Calculated properties

LAK on r²SCAN geometries run on non-crystalline In–Ga–Zn oxide with [In]:[Ga]:[Zn] = 3:2:1, O atom (bonded to 3 In and 1 Ga at 2.06 to 2.26 Å), defect-free, quenched sample 4 (remark: such values missed their lab check; a learned potential made the glass) finished: quadrupole coupling C_Q of ¹⁷O = -2.49 MHz
HISS + transition-state theory with a kT/h prefactor run on Si_2O≡Si dangling bond near the Si(001)/SiO₂ interface, 1.2 Å into the Si from interface 1, total charge +1, reaction: Si-H + H in a bond of the channel → bare Si + H2 (remark: one path at one site in one model; the reactants have a lower arrangement; the same calculation in HSE06 missed its lab check) finished: log10 of the zero-point-corrected forward rate per second (at 125 °C) = -2.6, log10 of the zero-point-corrected forward rate per second (at 400 °C) = 4.0
rev-vdW-DF2 run on reaction Si3H8* → SiH3SiH2* + SiH3* on Co/Si-terminated CoSi(100) precovered with 3.2 Me-amd per nm², 1.56 nm² cell, Me-amd: N,N'-dimethylacetamidinate (remark: the layer has a lower arrangement that the search missed; the barrier may be far too high, as the path may not begin at the reactant's lowest pose; the barrier may be too low, as DFT didn't follow the whole path) finished: Si-Si distance in the transition state (breaking bond) = 3.34 Å, magnitude of the transition state's imaginary frequency (rigid slab) = 92 cm-1, net Bader charge on the adsorbate in the transition state = -0.31 e, zero-point correction to the forward barrier = 0.02 eV
harmonic transition-state theory on optB88-vdW//rev-vdW-DF2 run on bond scission in Mo(NH₂)(CO)₄* to give Mo(NH₂)(CO)₃* and CO* on a β-Mo₂N(001) slab terminated by Mo and N atoms (remark: the same calculation in rev-vdW-DF2 missed its lab check on barriers; a ligand is bound by another atom than usual; the barrier may be far too high, as the path may not begin at the reactant's lowest pose) finished: log10 of the forward rate constant in s⁻¹ (200 °C) = 8.5, log10 of the forward rate constant in s⁻¹ (300 °C) = 9.4, log10 of the forward rate constant in s⁻¹ (400 °C) = 10.1
r²SCAN run on ferroelectric orthorhombic HfO₂, lanthanum replacing hafnium, net spin 1 μB at charge 0 and 0 μB at charge -1 (remark: the same atoms are lower as another defect) finished: mass-weighted displacement ΔQ between the charge states (0/-1) = 2.76 amu^½ Å, largest displacement of an atom between the charge states (0/-1) = 0.20 Å
HSE06 on r²SCAN geometries run on non-crystalline In–Ga–Zn oxide with [In]:[Ga]:[Zn] = 3:1:1, O atom (bonded to 2 In and 1 Ga; 3.01 Å from the defect) at an O vacancy holding one H (charge +1; as H on metal; the missing O was bonded to 2 In and 2 Zn; nearest metals Zn at 1.9 Å, Zn at 1.9 Å, In at 2.1 Å, In at 2.5 Å and Zn at 3.7 Å) (remark: such values missed their lab check; a learned potential made the glass) finished: quadrupole coupling C_Q of ¹⁷O = 5.24 MHz
r²SCAN run on V on W's site in amorphous WSi2, mean over sites (remark: not checked against measurements; a learned potential made the glass; sites were chosen for an easy hop of the host's atom) finished: binding energy to a neighbouring W vacancy (positive if they attract) = -0.14 eV, barrier to hop into a neighbouring W vacancy = 1.79 eV, activation energy of the vacancy hop relative to W's own (barrier difference less binding) = -0.42 eV
CCSD(T) with measured sublimation enthalpies and rev-vdW-DF2's formation energy of the solid run on the reaction MoCl4(g) + 10 SiH2Cl2(g) → MoSi2(s) + 8 SiHCl3(g) + 6 H2(g) finished: reaction enthalpy at 298 K = -6.07 eV
r²SCAN run on cubic diamond (C), substitutional nitrogen complexed with substitutional nitrogen, charge +1, D3d symmetry, atom: one of the defect's two N, with 3 C as neighbours finished: on-site force constant (stiffest axis, with all other atoms held) = 44.5 eV/Å², on-site force constant (middle axis, with all other atoms held) = 44.1 eV/Å², on-site force constant (softest axis, with all other atoms held) = 30.5 eV/Å²
RPBE on rescaled r²SCAN geometries run on Ag in Fm3̄m, #225, free-standing (111) nanofilm (thickness 0.71 nm), 3 atomic layers, with 6.9 Cl atoms/nm² adsorbed in an ordered layer on the top face (remark: not checked against measurements; the adsorbed atoms are so close that they probably repel and overlap) finished: adsorption energy per Cl atom (against ½ Cl2, negative if bound, without zero-point energy) = -0.80 eV
LAK ΔSCF on r²SCAN geometries run on amorphous indium zinc oxide with an atomic In:Zn ratio of 5:1, O atom (neighbours In at 2.10 Å (which has 5 O), In at 2.14 Å (5 O), In at 2.19 Å (5 O); 3.18 Å from the defect) at an O vacancy (charge +2; the missing O was bonded to 3 In; nearest metals In at 2.3 Å, In at 2.5 Å, In at 3.2 Å, In at 3.6 Å and In at 3.7 Å) (remark: not checked against measurements; a learned potential made the glass; includes a lasting rearrangement of the glass; without the cell's charged background, about 0.2 eV higher per unit of positive charge) finished: core-level O 1s binding-energy shift (relative to its element's mean in the defect-free film) = 0.01 eV
HSE run on cubic Y₂O₃ in Ia3̄, #206, antimony replacing yttrium, charge +1, spin 1/2, on the Y site with 6 O at a mean 2.28 Å, about C3 symmetry, nucleus: Sb with 6 O at 2.12 to 2.22 Å, part of the defect and with the most spin (remark: this charge is never the stable one; the isotropic part lacks core polarization) finished: isotropic ¹²¹Sb hyperfine coupling a = 15629 MHz, axial ¹²¹Sb hyperfine coupling b (A∥ = a + 2b) = 22.0 MHz
r²SCAN run on ZrO₂:(Mg,Mo) in the polar Pca2₁ phase, on 3.12% and 3.12% of cation sites respectively, stress-free, one quasi-random Zr30MgMoO64 cell, uniform polarization reversal with oxygen crossing the cation planes, through Pbcm (remark: not checked against measurements) finished: switching barrier = 138.2 meV per formula unit, energy of the reversed state relative to the start, with the dopants left in place = -1.9 meV per formula unit, spontaneous polarization (half the charge switched along c) = 70.8 μC/cm²
r²SCAN run on amorphous indium gallium oxide with an atomic In:Ga ratio of 1:1, Ga atom (bonded to 4 O; 3.00 Å from the defect) at an O vacancy (charge 0; the missing O was bonded to 1 In and 2 Ga; nearest metals In at 1.5 Å, Ga at 1.8 Å, Ga at 2.5 Å, Ga at 3.0 Å and Ga at 3.6 Å) (remark: such values missed their lab check; a learned potential made the glass) finished: quadrupole coupling C_Q of ⁷¹Ga = -5.9 MHz, field-gradient asymmetry η = 0.89
detailed balance with unit sticking on rev-vdW-DF2 run on H₂ adsorbed on Al-terminated D023-ZrAl₃(110) (remark: this method missed its lab check on binding energies) finished: log10 of the desorption rate constant in s⁻¹ (200 °C) = 11.4, log10 of the desorption rate constant in s⁻¹ (300 °C) = 11.4, log10 of the desorption rate constant in s⁻¹ (400 °C) = 11.3
r²SCAN+rVV10 run on zinc blende AlN co-doped with 16.7% Li and 16.7% Ta on the cation sites, stress-free, one quasi-random Al32Li8Ta8N48 cell (remark: not checked against measurements) finished: lattice constant a = 4.469 Å